DFT results

HSE gives triclinic WSnTe<sub>4</sub> in #1 a computed band gap of 0.00 eV.